DD-PBE0 on HSE06 geometries run on diamond cubic silicon, substitutional Zn atom complexed with a substitutional Zn atom, charge -1, spin 1/2, about C2h symmetry, nucleus: Si with 4 Si at 2.34 to 2.36 Å, 2.34 Å from the atom with the most spin, mean of 4 alike (remark: probably depends on the cell's size) finished: net unpaired spin inside the atomic Voronoi polyhedron = 0.015 electrons